1. TiNb2B4 (Immm): DFT (r2SCAN) net magnetic moment μ 0.00 μ_B/atom
2. ThRu₂Ga₂ (Fddd, no. 70): DFT (r2SCAN) net magnetic moment μ 0.00 μ_B/atom
3. TlPb₁₅Te₁₆ (Im3̄m, no. 229): DFT (r2SCAN) net magnetic moment μ 0.00 μ_B/atom
4. RhPdCu2ZnAl3 (R3m): HSEsol net magnetic moment μ 0.00 μ_B/atom
5. Rb2GaAlF6 (Fm-3m): r²SCAN+rVV10 net magnetic moment μ 0.00 μ_B/atom
6. CaHgSn2P2 (P-3m1): r²SCAN+rVV10 net magnetic moment μ 0.00 μ_B/atom
7. Sc₄WC₄Te (R3̄m, no. 166): DFT (r2SCAN) net magnetic moment μ 0.00 μ_B/atom
8. LiBeAlSi3As6 (P21): DFT (r2SCAN) net magnetic moment μ 0.00 μ_B/atom